Simulation summary

Crystal, Space group, System, Theory, Electron work function [eV]
Co2 Rh1 Si2 Y1(110), "Imma, no. 74", "Co-terminated, with Y beneath", r2SCAN, 3.44
C2 Nb4 P1 Sn1(10-10), "P-6m2, no. 187", "terminated by P (out of Nb2P), with 2 Nb (out of Nb2Sn) and 2 C beneath", r2SCAN, 4.27
Ga4 Pt2 Sc1 Y1(100), "Amm2, no. 38", "Ga-terminated, with YPt beneath", r2SCAN, 4.19
YZn12, I4/mmm, "(101) surface, ending in half a plane of Zn over YZn4", r2SCAN, 4.03
As4 Cu2 Sc1 Y1(102), "P4mm, no. 99", "Cu-terminated, with YAs beneath", r2SCAN, 4.11
Ga1 Ru1 Sc1(011), "Imma, no. 74", "terminated by a half-occupied layer of Sc, with Ru beneath", r2SCAN, 3.83
Al4 Au1 Ge2 Sc1(0001), "R-3m, no. 166", "Al-terminated, with Au beneath", r2SCAN, 4.18
Ir2 N1 Zr4(110), "Fd-3m, no. 227", "Zr2Ir-terminated, with ZrN beneath", r2SCAN, 3.65
Co5Ni, P-62m, "(10-11) surface, ending in Co over Co and Ni", r2SCAN, 4.27
brownmillerite-type Ca2MnGaO5(100), "Ima2, no. 46", "O-terminated, with Ca beneath", r2SCAN, 2.52
Dy1 Pd1 Zn1(0001), "P-62m, no. 189", "Dy3Pd-terminated, with Pd2Zn3 beneath", r2SCAN, 3.30
SrAu3Ge, P4/nmm, "(100) surface, ending in half a plane of SrAuGe over 2 Au", r2SCAN, 3.64
Ca2 Ge3 Mg1 Rh4(101), "P-4m2, no. 115", "MgRh-terminated, with RhGe beneath", r2SCAN, 4.02
Pb1 Pt1(0001), "P6_3/mmc, no. 194", "Pb-terminated, with Pt beneath", r2SCAN, 3.76
Al1 Rh1 Y4 Zn2(01-12), "R-3m, no. 166", "Zn-terminated, with Y beneath", r2SCAN, 3.05
Ti3AuH3, Pm-3n, "(211) surface, ending in TiH over TiAuH", r2SCAN, 3.68